[PET-OMat-S (machine-learned potential)] ScHfRuIr (space group #44): G_Hill = 90.35 GPa, E_Hill = 232.3 GPa, ν (Hill average) = 0.285, aggregate compressional wave velocity V_P = 4.876 km/s, transverse sound velocity v_t of the polycrystalline aggregate = 2.672 km/s, elastic Debye temperature θ_D = 345.3 K
[PET-MAD-S 1.6 (machine-learned potential)] ordered Mg0.25Hg0.75S0.75Se0.25 (space group #160): G_Hill = 14.45 GPa, E_Hill = 39.72 GPa, C11 = 76.11 GPa, C12 = 43.00 GPa, C13 = 37.97 GPa, C33 = 84.12 GPa
[MACE-MPA-0 (machine-learned potential)] ordered Hf0.5Zr0.5N (space group #187): G_Hill = 150.2 GPa, E_Hill = 375.1 GPa, C11 = 462.8 GPa, C12 = 139.0 GPa, C13 = 131.9 GPa, C33 = 507.3 GPa
[MACE-MPA-0+D3(BJ) (machine-learned potential)] LiNbSO (space group #12): G_Hill = 56.94 GPa, E_Hill = 146.6 GPa, max. Γ phonon freq. (computed cell) = 653.4 1/cm, ν (Hill average) = 0.288, aggregate compressional wave velocity V_P = 6.317 km/s, transverse sound velocity v_t of the polycrystalline aggregate = 3.449 km/s
[MACE-MPA-0 (machine-learned potential)] RhCo2NiAl4 (space group R-3m): G_Hill = 88.78 GPa, E_Hill = 229.7 GPa, C11 = 321.6 GPa, C12 = 123.0 GPa, C13 = 107.2 GPa, C33 = 351.1 GPa
[MACE-MPA-0 (machine-learned potential)] MoFePtNi (space group I-4m2): G_Hill = 104.0 GPa, E_Hill = 272.2 GPa, C11 = 301.7 GPa, C12 = 199.8 GPa, C13 = 183.0 GPa, C33 = 422.6 GPa
[PET-OMat-S (machine-learned potential)] Hf5Fe4Cu (space group #123): G_Hill = 68.36 GPa, E_Hill = 178.3 GPa, C11 = 272.6 GPa, C12 = 89.66 GPa, C13 = 99.18 GPa, C33 = 245.3 GPa
[Stillinger-Weber (force field)] Cd8TeSe4S3 (space group Cm): G_Hill = 32.49 GPa, E_Hill = 81.37 GPa, max. Γ phonon freq. (computed cell) = 354.8 1/cm, mixing enthalpy with respect to Pmc21 Cd2SeS and Pmc21 Cd2TeSe = 12.81 meV/atom, ν (Hill average) = 0.252, aggregate compressional wave velocity V_P = 4.234 km/s
[PET-OMAD-S (machine-learned potential)] Au3Ag6In2 (space group #12): G_Hill = 28.39 GPa, E_Hill = 78.46 GPa, ν (Hill average) = 0.382, aggregate compressional wave velocity V_P = 3.417 km/s, transverse sound velocity v_t of the polycrystalline aggregate = 1.495 km/s, elastic Debye temperature θ_D = 193.8 K
[MACE-MPA-0+D3(BJ) (machine-learned potential)] Hg2Zn6S6TeSe (space group Pm): G_Hill = 18.34 GPa, E_Hill = 50.36 GPa, max. Γ phonon freq. (computed cell) = 328.3 1/cm, mixing enthalpy with respect to R3m HgZn3S3Te and R3m HgZn3S3Se = 2.351 meV/atom, ν (Hill average) = 0.373, aggregate compressional wave velocity V_P = 4.008 km/s
[PET-OMat-S (machine-learned potential)] ScNi5Al4 (space group #123): G_Hill = 62.33 GPa, E_Hill = 163.2 GPa, C11 = 178.4 GPa, C12 = 125.4 GPa, C13 = 116.3 GPa, C33 = 210.6 GPa
[rVV10] BiSbSeTe2 (space group #166): G_Hill = 20.23 GPa, E_Hill = 50.94 GPa, C11 = 74.23 GPa, C12 = 20.17 GPa, C13 = 23.83 GPa, C33 = 42.36 GPa
[rev-vdW-DF2] Li2PdI6 (space group #162): G_Hill = 4.53 GPa, E_Hill = 12.23 GPa, C11 = 33.95 GPa, C12 = 8.62 GPa, C13 = 5.39 GPa
[DFT-HSE06] Ca2Pd3Pt3Al4 (space group #65): G_Hill = 65.53 GPa, E_Hill = 167.8 GPa, ν (Hill average) = 0.280, aggregate compressional wave velocity V_P = 5.013 km/s, transverse sound velocity v_t of the polycrystalline aggregate = 2.770 km/s, elastic Debye temperature θ_D = 352.6 K
[SevenNet-l3i5 (machine-learned potential)] Y4ScAu5 (space group P4/mmm): G_Hill = 21.42 GPa, E_Hill = 59.45 GPa, C11 = 107.5 GPa, C12 = 74.11 GPa, C13 = 78.75 GPa, C33 = 117.3 GPa
[EAM (force field)] TaMoFe4 (space group P-3m1): G_Hill = 87.94 GPa, E_Hill = 232.3 GPa, C11 = 345.5 GPa, C12 = 155.5 GPa, C13 = 151.2 GPa, C33 = 340.1 GPa
[PET-OMAD-S (machine-learned potential)] CaPd2SiP (space group #107): G_Hill = 48.30 GPa, E_Hill = 127.2 GPa, C11 = 175.0 GPa, C12 = 65.03 GPa, C13 = 94.53 GPa, C33 = 198.0 GPa
[SevenNet-0 (machine-learned potential)] Li2CaI4 (space group #12): G_Hill = 5.38 GPa, E_Hill = 13.80 GPa, ν (Hill average) = 0.283, aggregate compressional wave velocity V_P = 2.250 km/s, transverse sound velocity v_t of the polycrystalline aggregate = 1.238 km/s, elastic Debye temperature θ_D = 122.2 K
[PET-OMat-S (machine-learned potential)] ordered Li2Te0.75S0.25 (space group #221): G_Hill = 18.80 GPa, E_Hill = 46.64 GPa, max. Γ phonon freq. (computed cell) = 411.1 1/cm, mixing enthalpy with respect to Fm-3m Li2S and Fm-3m Li2Te = 27.18 meV/atom, ν (Hill average) = 0.241, aggregate compressional wave velocity V_P = 4.213 km/s
[DFT-PBEsol] RbAgCdSe2 (space group #119): G_Hill = 12.74 GPa, E_Hill = 33.23 GPa, ν (Hill average) = 0.304, aggregate compressional wave velocity V_P = 2.788 km/s, transverse sound velocity v_t of the polycrystalline aggregate = 1.479 km/s, elastic Debye temperature θ_D = 165.2 K
[PET-OMat-S+D3(BJ) (machine-learned potential)] ordered Mg2TiSi0.5Ge0.5N4 (space group #6): G_Hill = 70.67 GPa, E_Hill = 183.8 GPa, max. Γ phonon freq. (computed cell) = 826.3 1/cm, mixing enthalpy with respect to Pmn21 Mg2TiSiN4 and Pmn21 Mg2TiGeN4 = 1.959 meV/atom, ν (Hill average) = 0.300, aggregate compressional wave velocity V_P = 8.311 km/s
[MACE-MPA-0 (machine-learned potential)] V4NiPd2 (space group #65): G_Hill = 72.15 GPa, E_Hill = 189.2 GPa, max. Γ phonon freq. (computed cell) = 346.3 1/cm, mixing enthalpy with respect to P6/mmm V4Ni3 and P6/mmm V4Pd3 = 9.69 meV/atom, ν (Hill average) = 0.311, aggregate compressional wave velocity V_P = 5.666 km/s
[PET-OMat-S (machine-learned potential)] Co7RhZn4B4 (space group P1): G_Hill = 82.39 GPa, E_Hill = 214.8 GPa, max. Γ phonon freq. (computed cell) = 660.8 1/cm, mixing enthalpy with respect to Cmcm Rh2ZnB and Cmcm Co2ZnB = 12.83 meV/atom, ν (Hill average) = 0.304, aggregate compressional wave velocity V_P = 5.976 km/s
[PET-OMat-S (machine-learned potential)] Hf2NiSi2 (space group #127): G_Hill = 86.26 GPa, E_Hill = 218.5 GPa, C11 = 232.3 GPa, C12 = 101.7 GPa, C13 = 126.9 GPa, C33 = 229.0 GPa